Computed values

[r²SCAN+rVV10] tetragonal CdSb2 (No. 92): net magnetization = 0.00 Bohr magnetons per atom
[r²SCAN] tetragonal Mg2HfIr2Cu (No. 123): atomic volume = 15.8 Å^3/atom
[r²SCAN's bands fitted to HSE06's (with spin-orbit coupling)] monoclinic KSrBiTeO6 (No. 4), temperature: 300, bands: hse06, carriers: holes, doping: 19: E_g used (HSE06+SOC) = 2.59 eV
[r²SCAN] orthorhombic SrSnO3(131) slab (No. 63): E_surf = 1.14 J/m2
[ensemble Monte Carlo (on r²SCAN's valleys corrected by HSE06)] monoclinic ordered Hg0.4Zn0.6S (No. 5), bands: hse06, direction: fastest, kelvin: 300, field: 100, length: 50: electron v_d,max = 1.88 10⁷ cm/s, field strength at which the electron drift velocity rises to 90% of its maximum = 42 kV/cm, electric field at peak electron drift velocity = 56 kV/cm, drop in electron drift velocity from its peak to its value at twice the peak field = 32 %, v_drift (electrons, F = 100 kV/cm) = 1.38 10⁷ cm/s, average energy per electron in an electric field of 100 kV/cm = 0.908 eV
[r²SCAN, from the optical spectrum] Nb2WO6 (P42/mnm): free-carrier plasma energy = 3.94 eV
[HSE06] orthorhombic MgIn2SnO6 (No. 73): net magnetization = 0.00 Bohr magnetons per atom
[r²SCAN] MgAlB6 (Cmce): atomic volume = 9.7 Å^3/atom
[HSE06, on the structure from r²SCAN, of the electrons alone, at long wavelengths] monoclinic Cs2AuPO4 (No. 12): HSE06 refractive index = 1.579, birefringence at the HSE06 level = 0.092
[r²SCAN] tetragonal CsGaP (No. 132): bulk elastic modulus = 10 GPa
[Boltzmann equation in r²SCAN, with Ga's mass set to 27] CuAu-ordered GaAlN2 (P-4m2), temperature: 300, grain: 20, mass of: Ga, mass: 27.0: relative coherence contribution to the lattice thermal conductivity at room temperature (BTE, r2SCAN, one element's mass changed) = 0.00 %, four-phonon contribution to the total scattering rate of heat-carrying phonons at room temperature with one element's mass modified (BTE, r2SCAN) = 2.0 %, phonon mean free path at 50% cumulative lattice thermal conductivity at room temperature (BTE, r2SCAN, one element's mass changed) = 182.6 nm, κ_ph,a (300 K, r2SCAN BTE, modified mass for one atomic species) = 239.86 W/m-K, r2SCAN lattice thermal conductivity κ_lat in the b direction at room temperature from the Boltzmann transport equation with one element's mass altered = 239.86 W/m-K, c-axis lattice thermal conductivity at room temperature from the Boltzmann transport equation in r2SCAN with the atomic mass of one element altered = 230.19 W/m-K
[r²SCAN+rVV10] hexagonal TlEu6Ag3Te14 (No. 193): atomic volume = 31.0 Å^3/atom